Computed values

According to r2SCANh, Cs2LiInH6 (P-3m1, trigonal) has a net magnetic moment μ of 0.00 μB/atom.
According to r2SCAN+D4, SeIBr (Pna21, orthorhombic) has an atomic volume of 36.8 Å³/atom.
According to r2SCAN+rVV10, KBiTi2O6 (R3) has a ΔE_f of -2.71 eV per atom.
According to r2SCAN+rVV10, Rb2Se3 (Cmc21) has a shear modulus of 10 GPa and an elastic modulus of 25 GPa.
According to r²SCAN, CaYNiSi2 (C2/m, monoclinic) has an atomic volume of 19.7 Å³/atom.
At the GGA-PBE level, Ti4Fe2As3 (Amm2, orthorhombic) shows a ΔE_f of -0.72 eV per atom.
At the r²SCAN level, Cs2MgHgF6 (Fm-3m, cubic) shows a ΔE_f of -2.85 eV per atom.
At the BEEF-vdW against the same mixture level, TaOsP (Pnma, orthorhombic) (compare: mixture) shows a BEEF-vdW energy relative to the mixture of competing phases of 71 meV atom⁻¹.